Calculated properties

1. orthorhombic SnCu2S3 in Imm2, at 3 gigapascals: BEEF-vdW mean density of states in a window of roughly ±0.2 eV centred on E_F 0.063 states/eV per atom
2. orthorhombic Sc3As2S in Immm, at 20 gigapascals: MS-B86bl mean density of states in a window of roughly ±0.2 eV centred on E_F 0.239 states/eV per atom
3. W2N in P63/mmc, +1.5% biaxial strain in the (10-10) plane: HSE mean density of states in a window of roughly ±0.2 eV centred on E_F 0.400 states/eV per atom, total energy per atom referenced to zero strain 10.80 meV/atom, average in-plane normal stress (+ tensile, − compressive) 9.786 GPa
4. trigonal TiZrHfTe6 in P3m1: vdW-DF3-opt2 mean density of states in a window of roughly ±0.2 eV centred on E_F 0.396 states/eV per atom
5. orthorhombic VNbB2 in Pmc21: SG4 mean density of states in a window of roughly ±0.2 eV centred on E_F 0.263 states/eV per atom
6. trigonal Pt3S2Se2Te2 in P3m1: HSE06+D3(BJ) (remark: doubtful: it relaxed to a cell whose proportions differ from the given one's by over 8%) mean density of states in a window of roughly ±0.2 eV centred on E_F 0.318 states/eV per atom
7. Mo2Pd5Ir in Amm2: r²SCAN+SOC mean density of states in a window of roughly ±0.2 eV centred on E_F 0.725 states/eV per atom
8. rhombohedral IrTi3Zr2 in R-3m: HSE mean density of states in a window of roughly ±0.2 eV centred on E_F 0.965 states/eV per atom
9. tetragonal InAu5 in P4/mmm: DFT-LDA mean density of states in a window of roughly ±0.2 eV centred on E_F 0.359 states/eV per atom
10. SrRhGa6 in P4/mmm: MS-PBEl mean density of states in a window of roughly ±0.2 eV centred on E_F 0.321 states/eV per atom
11. rhombohedral GaRuSr2 in R3m, at 1.5 gigapascals: HSE mean density of states in a window of roughly ±0.2 eV centred on E_F 0.655 states/eV per atom, mean Fermi velocity ⟨v_F⟩ 4.592 10⁵ m/s
12. HfLi3CuZn in R3m: HSE mean density of states in a window of roughly ±0.2 eV centred on E_F 0.165 states/eV per atom